Formula	Symmetry	System	Theory	Remark	Result
trigonal Hf₄Sb₂AsP	P-3m1, no. 164	-	GGA-PBEsol	without LO-TO splitting	maximum zone-center phonon frequency (no LO-TO splitting) 379 cm⁻¹
monoclinic SrCuCrS₃	P2₁/m, no. 11	S-site F (next to 3 Cr), F doping level: 16.7%	GGA-PBEsol	-	total magnetic moment per cell 6.999 μB; largest atomic spin magnetic moment 3.071 μB
hexagonal ScFeSi	P-62m, no. 189	-	GGA-PBEsol	-	density 5.064 g/cm^3; average nearest-neighbor distance ⟨d_NN⟩ 2.478 Å; unit-cell parameter a 6.569 Å; c-axis length 3.393 Å; average distance between Fe and its 4 nearest neighbours 2.435 Å
SrNi2ZnF8	Cmmm	H substituting for F (next to 2 Ni and 1 Zn), 1 in 32	r²SCAN	-	total magnetic moment per cell 16 μB; largest atomic spin magnetic moment 1.760 μB